Q: What does PBEsol + Landauer transport give for F solute at an asymmetric (10 -6 -4 1)/(8 -6 -2 -9) boundary (θ = 70°) in HCP Ru (lowest-lying configuration found, 1.99 solute atoms nm⁻²) (remark: the same calculation in r2SCAN missed its lab check on pure metals' clean boundaries; the solute changed the boundary's structure)?
A: The specific resistance added to the clean boundary's is 0.174 fΩ m², the specific resistance is 0.937 fΩ m², the mean electron reflection probability (incident from the (10 -6 -4 1) grain) is 56.9 %, the mean electron reflection probability (incident from the (8 -6 -2 -9) grain) is 62.1 % and the Landauer conductance per area is 0.6356 ×10¹⁵ S/m².

Task: estimate the LDA + Landauer transport result for Mn at the Σ3 (111)[1-10] symmetric tilt grain boundary in bcc Mo (substituting for Mo, 5.82 solute atoms per nm²) (remark: the same calculation in r2SCAN missed its lab check on pure metals' clean boundaries; the functionals differ widely on the added resistance; what a magnetic solute adds depends strongly on the functional; the functionals differ on the solute's moment; may not be converged; its magnetic state is unsure).
Answer: specific resistance added to the clean boundary's 0.332 fΩ m², specific resistance 1.09 fΩ m², mean electron reflection probability 58.0 % and Landauer conductance per area 0.5320 ×10¹⁵ S/m²

Task: estimate the PBEsol + Landauer transport result for interstitial B at the Σ3 (111)[1-10] STGB in CsCl-structured RuAl (with 1.62 solute atoms per square nanometre) (remark: the same calculation in r2SCAN missed its lab check on pure metals' clean boundaries; the solute changed the boundary's structure; may not be converged).
Answer: specific resistance added to the clean boundary's 0.18 fΩ m², specific resistance 1.68 fΩ m², mean electron reflection probability 69.9 % and Landauer conductance per area 0.4161 ×10¹⁵ S/m²

Task: estimate the r²SCAN + Landauer transport result for interstitial N at the asymmetric 52.2° grain boundary (3 -4 0)/(2 -11 10) (Σ75) in fcc Cu (site ranked 12 of 90 from the most stable by a learned potential, 1.04 solute atoms per nm²) (remark: this method missed its lab check on pure metals' clean boundaries).
Answer: specific resistance added to the clean boundary's 0.145 fΩ m², specific resistance 0.341 fΩ m², mean electron reflection probability 28.5 % and Landauer conductance per area 0.8353 ×10¹⁵ S/m²